Within DFT (r2SCAN), neutral hydrogen at an interstitial site (H_i) in cubic Ba6Na16N (space group Im-3m) (46-atom cell, from the pure elements) is found to have a formation energy of -0.84 eV.
Within DFT (LDA), a neutral germanium interstitial (Ge_i) in triclinic Ge11Si (space group P1) (36-atom cell, Ge-rich) (remark: doubtful: it includes the strain energy of another functional's geometry) is found to have a formation energy of 3.26 eV.
A neutral Sb vacancy (4-fold site) in La2ZrRh4Sb3 (space group P-4m2) (30-atom cell, from the pure elements) was studied in r2SCAN-L (remark: doubtful: it includes the strain energy of another functional's geometry), where its formation energy equals 3.65 eV.
Neutral antisite iron on the platinum sublattice (Fe_Pt) (next to 2 Fe and 10 Ni) in monoclinic Ni8Pt3Fe (space group P2/m) (24-atom cell, from the pure elements) was studied in DFT-PBEsol, where its formation energy equals 0.36 eV.
A neutral In vacancy (site 2 of 2) in InGaAlSb3 (space group P3m1) (36-atom cell, from the pure elements) was studied in DFT (r2SCAN) (remark: doubtful), where its formation energy equals 2.26 eV.
A neutral Pd vacancy (site 3 of 4) in Mg2MoPd9 (space group P4/mmm) (48-atom cell, from the pure elements) was studied in DFT (r2SCAN), where its formation energy equals 1.51 eV.
Neutral antisite selenium on the molybdenum sublattice (Se_Mo) (next to 1 S and 5 Se) in monoclinic ordered W0.4Mo0.6SSe (space group Cm) (30-atom cell, from the pure elements) was studied in r2SCAN+rVV10, where its formation energy equals 5.73 eV.
A neutral missing antimony atom (v_Sb) in tetragonal Ni9Si2Sb (space group P4/mmm) (48-atom cell, from the pure elements) was studied in DFT-PBEsol, where its formation energy equals 2.21 eV.